First-principles data

* SnGe₃Si₂N₈ in Pm, neutral Ge vacancy (VGe) (site 3 of 3), 28-site supercell: PBEsol0 calculated gap between filled and empty levels 1.660 eV, net spin moment of the cell 4 μB, largest spin moment on one atom 0.704 μB
* FeSi-type ruthenium monosilicide, Ni-on-Ru substitution (NiRu), 1 in every 32 substituted: r2SCAN calculated gap between filled and empty levels 0.000 eV
* Zr₃SiO₈ in Cmmm, Nb-on-Zr substitution (NbZr) (site 2 of 2), 1 in every 6 substituted: HSE06 calculated gap between filled and empty levels 2.051 eV, net spin moment of the cell 1 μB, largest spin moment on one atom 0.751 μB
* In₅Ga₃N₈ in P4̄: PBE calculated gap between filled and empty levels 0.081 eV
* KNiPS₄ in P4₂/mnm, neutral Ni vacancy (VNi) (site 2 of 2), 28-site supercell: HSE06 calculated gap between filled and empty levels 0.502 eV, net spin moment of the cell 0.000 μB, largest spin moment on one atom 0.891 μB
* Ga₄Se₃S in P3m1, Pb-on-Ga substitution (PbGa) (site 2 of 4), 1 in every 16 substituted: PBE+D3(BJ) (remark: doubtful: the moment doesn't fit the electron count, so bands are partly filled on this k-mesh) calculated gap between filled and empty levels 0.000 eV
* D019 Ti₃Ga in P6₃/mmc, Mn-on-Ti substitution (MnTi), 1 in every 18 substituted: PBEsol (remark: doubtful: the moment doesn't fit the electron count, so bands are partly filled on this k-mesh) calculated gap between filled and empty levels 0.000 eV
* Ga2AlN3 in P63mc, neutral Al vacancy, 48-atom cell: HSE06+D3(BJ) calculated gap between filled and empty levels 1.294 eV, net spin moment of the cell 3 μB, largest spin moment on one atom 0.617 μB
* In2GaAlAs4 in P-42m, neutral Ga interstitial, 32-atom cell: LDA calculated gap between filled and empty levels 0.000 eV
* Ge3Si3N8 in Imm2, neutral Ge vacancy (4-fold site), 28-atom cell: PBEsol calculated gap between filled and empty levels 0.000 eV
* TlGaSeTe in P-6m2, Cd substituting for Ga, 1 in 8: revPBE+D3(BJ) calculated gap between filled and empty levels 0.000 eV
* CuPt-ordered In₂PAs in R3m, Pb-on-In substitution (PbIn) (next to 3 As and 1 P), 1 in every 14 substituted: TPSS calculated gap between filled and empty levels 0.000 eV
* Ge₁₃Si₃ in P3m1, As-on-Ge substitution (AsGe) (site 1 of 13), 2.56% As doping: WC calculated gap between filled and empty levels 0.000 eV
* InGaPAs in Cm, Si-on-In substitution (SiIn) (next to 1 As and 3 P), 1 in every 9 substituted: PBE calculated gap between filled and empty levels 0.000 eV
* BaAgBi in P6₃/mmc, K-on-Ba substitution (KBa), 1 in every 8 substituted: r2SCAN calculated gap between filled and empty levels 0.000 eV
* monoclinic tungsten(VI) oxide in P2₁/c, neutral O vacancy (VO) (site 6 of 6), 32-site supercell: LAK calculated gap between filled and empty levels 0.000 eV
* cubic gallium(III) arsenide: PBE+D3(BJ) calculated gap between filled and empty levels 0.045 eV
* Ga₆PAs₃Sb₂ in P3m1, neutral Ga vacancy (VGa) (site 2 of 6), 36-site supercell: PBE calculated gap between filled and empty levels 0.000 eV
* YSc₃Al₂N₆ in P3m1, C-on-N substitution (CN) (site 5 of 6), 16.7% C doping: PBEsol calculated gap between filled and empty levels 0.000 eV
* In7AlN8 in P-42m: LDA calculated gap between filled and empty levels 0.000 eV
* CuAu-I ordered InGaAs₂ in P4̄m2, Pb-on-Ga substitution (PbGa), 1 in every 8 substituted: r2SCAN calculated gap between filled and empty levels 0.000 eV
* B20 CoSi in P213, Zn substituting for Si, 1 in 16: PBEsol (remark: doubtful: the moment doesn't fit the electron count, so bands are partly filled on this k-mesh) calculated gap between filled and empty levels 0.000 eV
* Ga₃AlAs₃Sb in Pm: PW91 calculated gap between filled and empty levels 0.061 eV
* Sn₂GeSi in P4̄m2, Sb-on-Ge substitution (SbGe), 12.5% Sb doping: PBE calculated gap between filled and empty levels 0.000 eV